Computed values

crystal, space group, system, theory, remark, result
c-Si, -, "O_i–N_Si center, M_tot = 0 μ_B at q = +1, M_tot = 1 μ_B at q = 0", DD-r²SCAN + one-dimensional multiphonon theory with HSE06 coupling, "one vibration describes it poorly; such values missed their lab check badly, and real capture can be far faster", direct multiphonon capture cross-section at 300 K (hole capture at charge 0) 6.8e-15 cm²
cubic Sc2O3, -, "Zr_Sc defect, Sc site surrounded by 6 O atoms averaging 2.12 Å away, m_tot(q = 0) = 1 μB, m_tot(q = -1) = 0 μB", DD-r²SCAN + one-dimensional multiphonon theory with HSE06 coupling, "one charge is never the lowest (negative U); such values missed their lab check badly, and real capture can be far faster", direct multiphonon capture cross-section at 300 K (electron capture at charge 0) 2.8e-15 cm²
rhombohedral LaAlO3, R-3c, "Ti_Al defect, M_tot = 0 μ_B at q = +1, M_tot = 1 μ_B at q = 0", r²SCAN + one-dimensional multiphonon theory with HSE06 coupling, "other routes probably dominate; depends on where the coupling is taken; such values missed their lab check badly, and real capture can be far faster", direct multiphonon capture cross-section at 300 K (electron capture at charge +1) 3e-16 cm²
hexagonal GaN, -, "H_i–O_N center, spin state with total moment 1 μB for defect charge +1 and 0 μB for defect charge 0, metastable form of the defect at charge +1", r²SCAN + one-dimensional multiphonon theory with HSE06 coupling, "one charge is never the lowest (negative U); the pair isn't bound at some charges; such values missed their lab check badly, and real capture can be far faster", direct multiphonon capture cross-section at 300 K (hole capture at charge 0) 6.2e-15 cm²
wurtzite ZnO, -, "Re_Zn defect, M_tot = 2 μ_B at q = +3, M_tot = 3 μ_B at q = +2", HSE06 + one-dimensional multiphonon theory, "the repulsion is overstated; such values missed their lab check badly, and real capture can be far faster", direct multiphonon capture cross-section at 300 K (hole capture at charge +2) 3.5e-22 cm²; direct multiphonon capture cross-section at 150 K (hole capture at charge +2) 2.6e-24 cm²; direct multiphonon capture cross-section at 450 K (hole capture at charge +2) 4.1e-21 cm²; direct multiphonon capture coefficient at 300 K (hole capture at charge +2) 3.1e-15 cm³/s; activation energy of the capture cross-section near 300 K (hole capture at charge +2) 0.17 eV
β-Si3N4, -, "P_Si–P_Si center, spin state with total moment 1 μB for defect charge +1 and 0 μB for defect charge 0, metastable form of the defect at charge +1", HSE06 + one-dimensional multiphonon theory, "it has rearranged away from the named sites; one charge is never the lowest (negative U); such values missed their lab check badly, and real capture can be far faster", direct multiphonon capture cross-section at 300 K (hole capture at charge 0) 1.9e-16 cm²; direct multiphonon capture cross-section at 150 K (hole capture at charge 0) 2.3e-16 cm²; direct multiphonon capture cross-section at 450 K (hole capture at charge 0) 1.8e-16 cm²; direct multiphonon capture coefficient at 300 K (hole capture at charge 0) 2.2e-09 cm³/s; activation energy of the capture cross-section near 300 K (hole capture at charge 0) 0.00 eV
cubic Y2O3, -, "Si_Y defect, Y site surrounded by 6 O atoms averaging 2.28 Å away, m_tot(q = +2) = 1 μB, m_tot(q = +1) = 0 μB", HSE06 + one-dimensional multiphonon theory, "the carrier changes its orbital on the way; the host also self-traps holes; from an extrapolated curve; such values missed their lab check badly, and real capture can be far faster", direct multiphonon capture cross-section at 300 K (hole capture at charge +1) 7.4e-20 cm²; direct multiphonon capture cross-section at 150 K (hole capture at charge +1) 3.9e-21 cm²; direct multiphonon capture cross-section at 450 K (hole capture at charge +1) 3e-19 cm²; direct multiphonon capture coefficient at 300 K (hole capture at charge +1) 5.1e-13 cm³/s; activation energy of the capture cross-section near 300 K (hole capture at charge +1) 0.10 eV
α-Al2O3, R-3c, "Mo_Al defect, M_tot = 0 μ_B at q = +3, M_tot = 1 μ_B at q = +2", r²SCAN + one-dimensional multiphonon theory with HSE06 coupling, "the repulsion is overstated; such values missed their lab check badly, and real capture can be far faster", direct multiphonon capture cross-section at 300 K (hole capture at charge +2) 2.1e-21 cm²
monoclinic HfO2, P21/c, "In on Hf's site next to interstitial H, net spin 1 μB at charge -1 and 0 μB at charge -2, in a metastable form at charge -1", HISS + one-dimensional multiphonon theory with HSE06 coupling, "one charge is never the lowest (negative U); the pair isn't bound at some charges; the host also self-traps holes; other routes probably dominate; depends on where the coupling is taken; such values missed their lab check badly, and real capture can be far faster", direct multiphonon capture cross-section at 300 K (hole capture at charge -2) 2.3e-18 cm²
zinc-blende SiGe, -, "H_i–Ga_Si center, chemically ordered alloy, total spin moment of 1 μ_B in the -1 charge state and 0 μ_B in the -2 charge state, with the -1 state in a metastable geometry", r²SCAN + one-dimensional multiphonon theory with HSE06 coupling, "one charge is never the lowest (negative U); the pair isn't bound at some charges; depends on the cell's size; other routes probably dominate; such values missed their lab check badly, and real capture can be far faster", direct multiphonon capture cross-section at 300 K (electron capture at charge -1) 1.5e-20 cm²
4H-SiC, -, "Mg_Si–B_Si center, both defects at cubic (k) sites of the Si sublattice, net magnetic moment 2 μB when the charge is -1 and 1 μB when it is -2", r²SCAN + one-dimensional multiphonon theory with HSE06 coupling, "the spin is unsure; from an extrapolated curve; other routes probably dominate; such values missed their lab check badly, and real capture can be far faster", direct multiphonon capture cross-section at 300 K (hole capture at charge -2) 3.1e-15 cm²
HfZrO4, Pc, "Mg on Hf's site next to interstitial H, net spin 1 μB at charge 0 and 0 μB at charge -1, in a metastable form at charge 0", r²SCAN + one-dimensional multiphonon theory with HSE06 coupling, "one charge is never the lowest (negative U); the host also self-traps holes; from an extrapolated curve; such values missed their lab check badly, and real capture can be far faster", direct multiphonon capture cross-section at 300 K (hole capture at charge -1) 5e-17 cm²